Computed values

Q: What does HSE06 on r2SCAN geometries give for bulk InAs (F-43m) in which P substitutes for 6.25% of the As (N_P = 1.1×10²¹ cm⁻³) (regular array of uncharged dopant atoms, r2SCAN+rVV10-optimized cell of the undoped host, spin-orbit effects omitted) (remark: not checked against measurements)?
A: The doping-induced valence band edge shift (aligned at the host cores) is -0.023 eV, the unfolded weight at the valence band edge E_v is 100 %, the proportion of the VBM wavefunction residing on P is 3.9 %, the change in CBM energy due to doping, with the host atom cores as reference is -0.001 eV, the CBM spectral weight is 100 % and the percentage contribution of phosphorus to the conduction band minimum (CBM) is 3.1 %.

Q: What does LAK on r2SCAN geometries give for InGaZnO₄ (space group R3m) doped with 1.4×10²¹ cm⁻³ Ge on 11.1% of the Zn sites (non-SOC calculation, crystal with distinct Ga and Zn layers, ordered array of charge-neutral dopants, undoped lattice constants from r2SCAN) (remark: not checked against measurements)?
A: The doping-induced valence band edge shift (aligned at the host cores) is -0.167 eV, the unfolded weight at the valence band edge E_v is 72 %, the proportion of the VBM wavefunction residing on Ge is 0.1 %, the change in CBM energy due to doping, with the host atom cores as reference is -0.171 eV, the CBM spectral weight is 97 % and the percentage contribution of germanium to the conduction band minimum (CBM) is 2.3 %.

Task: estimate the DFT (r2SCAN) result for tellurium-doped 3C-SiC (F-43m) with [Te_Si] = 4.5×10²⁰ cm⁻³ (0.926% of that sublattice) (periodic dopants in the neutral charge state, lattice vectors of the r2SCAN-relaxed undoped host, spin-orbit effects omitted) (remark: not checked against measurements).
Answer: doping-induced valence band edge shift (aligned at the host cores) -0.026 eV, unfolded weight at the valence band edge E_v 99 %, proportion of the VBM wavefunction residing on Te 0.1 %, change in CBM energy due to doping, with the host atom cores as reference -0.090 eV, CBM spectral weight 98 % and percentage contribution of tellurium to the conduction band minimum (CBM) 6.1 %

Task: estimate the TASK on r2SCAN geometries result for SiGe (F-43m) with Bi replacing 1.56% of the Ge atoms (3.7×10²⁰ cm⁻³) (ordered-alloy model without spin-orbit coupling, periodic arrangement of neutral dopant atoms, undoped bulk r2SCAN cell dimensions) (remark: not checked against measurements).
Answer: doping-induced valence band edge shift (aligned at the host cores) -0.015 eV, unfolded weight at the valence band edge E_v 100 %, proportion of the VBM wavefunction residing on Bi 1.2 %, change in CBM energy due to doping, with the host atom cores as reference -0.065 eV, CBM spectral weight 91 % and percentage contribution of bismuth to the conduction band minimum (CBM) 4.4 %

Q: What does DFT (r2SCAN) give for GaAs (F-43m) with Mg replacing 1.56% of the Ga atoms (3.4×10²⁰ cm⁻³) (periodic dopants in the neutral charge state, lattice vectors of the r2SCAN-relaxed undoped host, spin-orbit effects omitted) (remark: not checked against measurements)?
A: The doping-induced valence band edge shift (aligned at the host cores) is 0.034 eV, the unfolded weight at the valence band edge E_v is 98 %, the proportion of the VBM wavefunction residing on Mg is 0.3 %, the change in CBM energy due to doping, with the host atom cores as reference is 0.038 eV, the CBM spectral weight is 97 % and the percentage contribution of magnesium to the conduction band minimum (CBM) is 0.1 %.

Q: What does DFT (r2SCAN) give for Al-substituted β-Ga₂O₃ (C2/m, Al on Ga sites, Al/(Al+Ga) = 4.17 at.%, 1.6×10²¹ cm⁻³) (neutral dopants periodically arranged on C_s sites with 6-fold oxygen coordination, undoped lattice constants from r2SCAN, SOC omitted) (remark: not checked against measurements; another form is close in energy, and other methods may prefer it)?
A: The doping-induced valence band edge shift (aligned at the host cores) is 0.019 eV, the unfolded weight at the valence band edge E_v is 99 %, the proportion of the VBM wavefunction residing on Al is 0.0 %, the change in CBM energy due to doping, with the host atom cores as reference is 0.045 eV, the CBM spectral weight is 100 % and the percentage contribution of aluminum to the conduction band minimum (CBM) is 1.0 %.

Task: estimate the HSE06 on r2SCAN geometries result for SiGe (F-43m) with Sb on 1.56% of the Si sites (3.7×10²⁰ cm⁻³) (ordered alloy, periodic array of neutral dopants, at the undoped r2SCAN lattice, no spin-orbit coupling) (remark: not checked against measurements).
Answer: doping-induced valence band edge shift (aligned at the host cores) -0.020 eV, unfolded weight at the valence band edge E_v 100 %, proportion of the VBM wavefunction residing on Sb 1.2 %, change in CBM energy due to doping, with the host atom cores as reference -0.042 eV, CBM spectral weight 99 % and percentage contribution of antimony to the conduction band minimum (CBM) 2.8 %

Task: estimate the TASK on r2SCAN+rVV10 geometries result for 2H-WSe₂ (P63/mmc) with a substitutional Nb_W density of 3.2×10²⁰ cm⁻³ (2% of the W sublattice) (bulk layered structure, periodically repeated neutral impurities, r2SCAN+rVV10 lattice of the pure host, spin-orbit coupling not included) (remark: not checked against measurements).
Answer: doping-induced valence band edge shift (aligned at the host cores) 0.046 eV, unfolded weight at the valence band edge E_v 97 %, proportion of the VBM wavefunction residing on Nb 2.9 %, change in CBM energy due to doping, with the host atom cores as reference 0.016 eV, CBM spectral weight 99 % and percentage contribution of niobium to the conduction band minimum (CBM) 0.5 %

Task: estimate the LAK on r2SCAN geometries result for Be-doped ZnO (P63mc, 6.25% of Zn sites substituted, 2.6×10²¹ cm⁻³) (periodic dopants in the neutral charge state, lattice vectors of the r2SCAN-relaxed undoped host, spin-orbit effects omitted) (remark: not checked against measurements).
Answer: doping-induced valence band edge shift (aligned at the host cores) -0.070 eV, unfolded weight at the valence band edge E_v 87 %, proportion of the VBM wavefunction residing on Be 0.0 %, change in CBM energy due to doping, with the host atom cores as reference 0.035 eV, CBM spectral weight 99 % and percentage contribution of beryllium to the conduction band minimum (CBM) 1.9 %

Task: estimate the LAK on r2SCAN geometries result for germanium (space group Fd-3m) substitutionally doped with antimony to 8.1×10²⁰ atoms/cm³ (1.85 atomic percent) (neutral dopants on a regular lattice, r2SCAN cell of the dopant-free crystal, SOC off, L valley used for the CBM) (remark: not checked against measurements).
Answer: doping-induced valence band edge shift (aligned at the host cores) -0.057 eV, unfolded weight at the valence band edge E_v 99 %, proportion of the VBM wavefunction residing on Sb 2.7 %, change in CBM energy due to doping, with the host atom cores as reference -0.066 eV, CBM spectral weight 99 % and percentage contribution of antimony to the conduction band minimum (CBM) 3.8 %

Q: What does LAK on r2SCAN geometries give for germanium (space group Fd-3m) substitutionally doped with aluminum to 2.0×10²⁰ atoms/cm³ (0.463 atomic percent) (neutral dopants on a regular lattice, r2SCAN cell of the dopant-free crystal, SOC off, L valley used for the CBM) (remark: not checked against measurements)?
A: The doping-induced valence band edge shift (aligned at the host cores) is 0.029 eV, the unfolded weight at the valence band edge E_v is 99 %, the proportion of the VBM wavefunction residing on Al is 0.5 %, the change in CBM energy due to doping, with the host atom cores as reference is 0.021 eV, the CBM spectral weight is 99 % and the percentage contribution of aluminum to the conduction band minimum (CBM) is 0.2 %.

Task: estimate the TASK on r2SCAN geometries result for InAs (F-43m) with Ge on 3.7% of the As sites (6.6×10²⁰ cm⁻³) (periodic array of neutral dopants, at the undoped r2SCAN+rVV10 lattice, no spin-orbit coupling) (remark: not checked against measurements).
Answer: doping-induced valence band edge shift (aligned at the host cores) 0.159 eV, unfolded weight at the valence band edge E_v 88 %, proportion of the VBM wavefunction residing on Ge 9.8 %, change in CBM energy due to doping, with the host atom cores as reference 0.085 eV, CBM spectral weight 98 % and percentage contribution of germanium to the conduction band minimum (CBM) 1.6 %

Task: estimate the HSE06 on r2SCAN geometries result for InAs (F-43m) with Te replacing 3.12% of the As atoms (5.6×10²⁰ cm⁻³) (regular array of uncharged dopant atoms, r2SCAN+rVV10-optimized cell of the undoped host, spin-orbit effects omitted) (remark: not checked against measurements).
Answer: doping-induced valence band edge shift (aligned at the host cores) -0.059 eV, unfolded weight at the valence band edge E_v 99 %, proportion of the VBM wavefunction residing on Te 2.5 %, change in CBM energy due to doping, with the host atom cores as reference -0.051 eV, CBM spectral weight 99 % and percentage contribution of tellurium to the conduction band minimum (CBM) 1.0 %

Task: estimate the DFT (r2SCAN) result for SiGe (F-43m) with Sn replacing 3.12% of the Ge atoms (7.3×10²⁰ cm⁻³) (ordered-alloy model without spin-orbit coupling, periodic arrangement of neutral dopant atoms, undoped bulk r2SCAN cell dimensions) (remark: not checked against measurements).
Answer: doping-induced valence band edge shift (aligned at the host cores) 0.025 eV, unfolded weight at the valence band edge E_v 99 %, proportion of the VBM wavefunction residing on Sn 3.1 %, change in CBM energy due to doping, with the host atom cores as reference 0.002 eV, CBM spectral weight 99 % and percentage contribution of tin to the conduction band minimum (CBM) 1.8 %

Task: estimate the LAK on r2SCAN geometries result for SiGe (F-43m) with Al replacing 0.926% of the Si atoms (2.2×10²⁰ cm⁻³) (ordered-alloy model without spin-orbit coupling, periodic arrangement of neutral dopant atoms, undoped bulk r2SCAN cell dimensions) (remark: not checked against measurements).
Answer: doping-induced valence band edge shift (aligned at the host cores) 0.042 eV, unfolded weight at the valence band edge E_v 97 %, proportion of the VBM wavefunction residing on Al 0.9 %, change in CBM energy due to doping, with the host atom cores as reference 0.017 eV, CBM spectral weight 99 % and percentage contribution of aluminum to the conduction band minimum (CBM) 0.2 %

Q: What does TASK on r2SCAN+rVV10 geometries give for 2H-WSe₂ (P63/mmc) with a substitutional Nb_W density of 5.0×10²⁰ cm⁻³ (3.12% of the W sublattice) (bulk layered structure, periodically repeated neutral impurities, r2SCAN+rVV10 lattice of the pure host, spin-orbit coupling not included) (remark: not checked against measurements)?
A: The doping-induced valence band edge shift (aligned at the host cores) is 0.062 eV, the unfolded weight at the valence band edge E_v is 97 %, the proportion of the VBM wavefunction residing on Nb is 3.6 %, the change in CBM energy due to doping, with the host atom cores as reference is 0.023 eV, the CBM spectral weight is 98 % and the percentage contribution of niobium to the conduction band minimum (CBM) is 0.8 %.

Task: estimate the LAK on r2SCAN geometries result for InGaZnO4 (R3m) with Nb on 6.25% of the Zn sites (7.7×10²⁰ cm⁻³) (crystal with Ga and Zn in separate layers, periodic array of neutral dopants, at the undoped r2SCAN lattice, no spin-orbit coupling) (remark: not checked against measurements; dopant states pin the Fermi level, so the carrier count is an estimate).
Answer: doping-induced valence band edge shift (aligned at the host cores) -0.085 eV, unfolded weight at the valence band edge E_v 81 %, proportion of the VBM wavefunction residing on Nb 0.2 %, E_v(minority spin) − E_v(majority spin) 0.002 eV, change in CBM energy due to doping, with the host atom cores as reference 0.001 eV and CBM spectral weight 99 %

Q: What does LAK on r2SCAN geometries give for InP (F-43m) with Ge replacing 3.7% of the In atoms (7.3×10²⁰ cm⁻³) (regular array of uncharged dopant atoms, r2SCAN+rVV10-optimized cell of the undoped host, spin-orbit effects omitted) (remark: not checked against measurements; its carriers are neither clearly free nor bound)?
A: The doping-induced valence band edge shift (aligned at the host cores) is -0.033 eV, the unfolded weight at the valence band edge E_v is 98 % and the proportion of the VBM wavefunction residing on Ge is 0.3 %.

Q: What does LAK on r2SCAN geometries give for antimony-doped 3C-SiC (F-43m) with [Sb_C] = 4.5×10²⁰ cm⁻³ (0.926% of that sublattice) (periodic dopants in the neutral charge state, lattice vectors of the r2SCAN-relaxed undoped host, spin-orbit effects omitted) (remark: not checked against measurements)?
A: The doping-induced valence band edge shift (aligned at the host cores) is 0.175 eV, the unfolded weight at the valence band edge E_v is 50 %, the proportion of the VBM wavefunction residing on Sb is 19 %, the change in CBM energy due to doping, with the host atom cores as reference is -0.070 eV, the CBM spectral weight is 98 % and the percentage contribution of antimony to the conduction band minimum (CBM) is 1.8 %.

Q: What does HSE06 on r2SCAN geometries give for B-doped ZnO (P63mc, 2.78% of Zn sites substituted, 1.2×10²¹ cm⁻³) (periodic dopants in the neutral charge state, lattice vectors of the r2SCAN-relaxed undoped host, spin-orbit effects omitted) (remark: not checked against measurements)?
A: The doping-induced valence band edge shift (aligned at the host cores) is -0.038 eV, the unfolded weight at the valence band edge E_v is 85 %, the proportion of the VBM wavefunction residing on B is 0.0 %, the change in CBM energy due to doping, with the host atom cores as reference is -0.206 eV, the CBM spectral weight is 97 % and the percentage contribution of boron to the conduction band minimum (CBM) is 0.8 %.

Task: estimate the TASK on r2SCAN geometries result for germanium (space group Fd-3m) substitutionally doped with aluminum to 6.8×10²⁰ atoms/cm³ (1.56 atomic percent) (neutral dopants on a regular lattice, r2SCAN cell of the dopant-free crystal, SOC off, L valley used for the CBM) (remark: not checked against measurements).
Answer: doping-induced valence band edge shift (aligned at the host cores) 0.078 eV, unfolded weight at the valence band edge E_v 98 %, proportion of the VBM wavefunction residing on Al 1.2 %, change in CBM energy due to doping, with the host atom cores as reference 0.070 eV, CBM spectral weight 96 % and percentage contribution of aluminum to the conduction band minimum (CBM) 0.5 %

Q: What does TASK on r2SCAN geometries give for Hf-substituted beta-Ga₂O₃ (C2/m, Ga-site fraction 2.5%, dopant concentration 9.5×10²⁰ cm⁻³) (periodic supercell, dopant charge state q = 0, site next to 6 O, undoped r2SCAN cell parameters, SOC not included) (remark: not checked against measurements)?
A: The doping-induced valence band edge shift (aligned at the host cores) is -0.041 eV, the unfolded weight at the valence band edge E_v is 96 %, the proportion of the VBM wavefunction residing on Hf is 0.0 %, the change in CBM energy due to doping, with the host atom cores as reference is 0.003 eV, the CBM spectral weight is 98 % and the percentage contribution of hafnium to the conduction band minimum (CBM) is 0.6 %.

Task: estimate the DFT (r2SCAN) result for InAs (F-43m) with Si on 1.56% of the In sites (2.8×10²⁰ cm⁻³) (periodic array of neutral dopants, at the undoped r2SCAN+rVV10 lattice, no spin-orbit coupling) (remark: not checked against measurements).
Answer: doping-induced valence band edge shift (aligned at the host cores) -0.025 eV, unfolded weight at the valence band edge E_v 98 %, proportion of the VBM wavefunction residing on Si 0.1 %, change in CBM energy due to doping, with the host atom cores as reference -0.068 eV, CBM spectral weight 97 % and percentage contribution of silicon to the conduction band minimum (CBM) 1.2 %

Task: estimate the TASK on r2SCAN geometries result for GaAs (F-43m) with O replacing 3.7% of the As atoms (8.1×10²⁰ cm⁻³) (periodic dopants in the neutral charge state, lattice vectors of the r2SCAN-relaxed undoped host, spin-orbit effects omitted) (remark: not checked against measurements).
Answer: doping-induced valence band edge shift (aligned at the host cores) -0.072 eV, unfolded weight at the valence band edge E_v 92 % and proportion of the VBM wavefunction residing on O 0.9 %